Computed values

monoclinic Ba₂RhZn₂ [C2/m] by r²SCAN -> real part of the dielectric function at 633 nm -2.8, imaginary part of the dielectric function at 633 nm 17